First-principles data

* Sc-Co-Ga compound Sc2Co3Ga (space group R-3m), neutral gallium-site vacancy, 24-atom supercell, elemental reference states: HSE (remark: doubtful: it includes the strain energy of another functional's geometry) E_f -5.79 eV
* molybdenum vanadium tin sulfide Mo2VSnS8 (space group P3m1), neutral molybdenum-site vacancy (site 1 of 2), 36-atom supercell, elemental reference states: HSE (remark: doubtful: it includes the strain energy of another functional's geometry) E_f 6.37 eV
* indium aluminum antimonide In6AlSb7 (space group Imm2), neutral antimony-site vacancy (site 1 of 4), 28-atom supercell, elemental reference states: r²SCAN E_f 2.58 eV
* Hf-W-Cr compound Hf2WCr3 (space group R-3m), neutral chromium antisite on the hafnium site, 24-atom supercell, elemental reference states: r²SCAN (remark: doubtful) E_f 1.80 eV
* SrCaPI (space group R3m), neutral Sr vacancy, 28-atom cell, from the pure elements: PET-OMat-S (machine-learned potential) E_f 4.55 eV
* copper indium telluride CuInTe2 (space group R3m), neutral copper antisite on the indium site, 28-atom supercell, elemental reference states: HSE (remark: doubtful: it includes the strain energy of another functional's geometry) E_f 0.87 eV
* zirconium titanium molybdenum nitride Zr2TiMo3N6 (space group P312), neutral zirconium antisite on the molybdenum site (site 1 of 3), 36-atom supercell, elemental reference states: r²SCAN E_f -2.19 eV
* Sc-Zr-Al compound Sc2ZrAl5 (space group I4/mmm), neutral zirconium-site vacancy, 32-atom supercell, elemental reference states: GGA-PBEsol (remark: doubtful: it relaxed to a cell whose proportions differ from the given one's by over 8%) E_f 3.00 eV
* palladium tantalum telluride PdTa2Te6 (space group C2/m), neutral palladium antisite on the tellurium site (site 3 of 3), 27-atom supercell, elemental reference states: SCAN+rVV10 (remark: doubtful: it includes the strain energy of another functional's geometry) E_f 1.12 eV
* lanthanum iron cobalt boride LaFeCoB2 (space group I-4m2), neutral boron-site vacancy, 25-atom supercell, elemental reference states: r²SCAN E_f 2.39 eV
* lanthanum lead chloride La2PbCl2 (space group P-3m1), neutral lead-site vacancy, 30-atom supercell, elemental reference states: MACE-MPA-0+D3(BJ) (machine-learned potential) E_f 2.39 eV
* TiBr2I (space group Amm2), neutral interstitial oxygen atom, 32-atom supercell, elemental reference states: HSE06+D3(BJ) (remark: doubtful: it includes the strain energy of another functional's geometry) E_f -1.87 eV